DFT results

When a neutral Te-on-S antisite defect (site 1 of 4) in TiMo₃S₄Te₄ (space group P3m1) (36-atom simulation cell, with respect to the elemental phases) is calculated with PET-OMAD-S (machine-learned potential) (remark: doubtful: it includes the strain energy of another functional's geometry), the formation enthalpy is 0.69 eV. When ordered Cd₀.₅Hg₀.₅S(100) surface (space group Pmn2₁) (d_slab = 8.3 Å) is calculated with PBEsol, the average nearest-neighbor distance is 2.475 Å, the slab thickness between the outermost nuclei is 6.572 Å and the shortest interatomic distance is 2.440 Å. When a substitutional Hg impurity at the In site in Ag₆InSn (space group Pmm2) (site fraction 1/4) is calculated with AM05 (remark: doubtful: it includes the strain energy of another functional's geometry), the ΔE_sub is -0.11 eV. We ran HSE06 on FeCoO₄ (space group P2/m) and found that its net magnetic moment μ is 0.50 Bohr magnetons per atom. When a substitutional Si impurity at the Al site (site 2 of 3) in ordered Ga₀.₆₂₅Al₀.₃₇₅Se (space group P3m1) (site fraction 1/12) is calculated with r2SCAN+D3(BJ), the ΔE_sub is 2.42 eV. When a neutral Cs vacancy in CsVBr3 (space group P63/mmc) (30-atom cell, from the pure elements) is calculated with r²SCAN (remark: not the ground state), the formation enthalpy is 3.05 eV. We ran rSCAN on ordered Sc₀.₅In₀.₅N (space group P3m1) and found that its computed largest E_g near the Fermi energy is 1.548 eV and its computed energy gap between occupied and unoccupied states is 1.548 eV. We ran PBE on a neutral N vacancy (site 3 of 4) in GeSi2N4 (space group Cc) (28-atom cell) and found that its computed largest E_g near the Fermi energy is 1.187 eV and its computed energy gap between occupied and unoccupied states is 0.285 eV. We ran PBE on a neutral Se-on-Te antisite defect in a sheet of Sb₂Se₂Te (35-atom simulation cell, with respect to the elemental phases) (remark: doubtful: it includes the strain energy of another functional's geometry) and found that its formation enthalpy is -0.28 eV. When Ba₄HgCdSn₂(101̄0) surface (space group R3̄m) (d_slab = 8.7 Å) is calculated with HSE06+D3(BJ)-ATM, the computed VBM–CBM gap is 0.00 eV. We ran MACE-MPA-0 (machine-learned potential) on Ba₂SrNb₃O₉ (space group P3̄m1) and found that its formation energy from the elements is -2.91 eV atom⁻¹. We ran PBEsol on a neutral O interstitial in CoZnO2 (space group P-4m2) (32-atom cell, from the pure elements) and found that its formation enthalpy is -0.73 eV.